First-principles data

compound, space group, functional, remark, "energy of mixing ΔE_mix (reference states: CdZn3Se3Te and CdHg3Se3Te, both in space group Cm) [meV per atom]"
CdZnHg2Se3Te, Cm, MS-B86bl, doubtful: it includes the strain energy of another functional's geometry, 10.69